Computed values

## (101) surface of α-cristobalite SiO₂ with 4.9 Q³ silanols/nm², band of the O-H stretch of hydrogen-bonded OH bonded to Si (one mode per cell) at the reacting site before the step O-HfCl(OH)2* + H2O → O-Hf(OH)3* + HCl (earlier: HfCl4 binds at O-H and loses Cl as HCl, then H2O replaces the grafted group's Cl with OH, releasing HCl (twice)), cell covering 1.6 square nanometres
r²SCAN+rVV10 results
mean bond length ⟨r⟩ of the stretching bonds: 0.980 Å
Cartesian force constant of the bonded pair projected onto the bond axis: 40.6 eV/Å²
H···O hydrogen-bond length: 1.80 Å